Simulation summary

According to SCAN, tetragonal Rh2LaAsP in I4mm has a volume of 18.3 Å³/atom. According to GGA-PBEsol, trigonal indium gallium arsenide (InGa3As4) in P3m1 has a volume of 24.0 Å³/atom.